Simulation summary

formula; space group; method; calculated E_gap [eV]
Ag2LiInBr2Cl4; P1; r2SCAN0; 4.07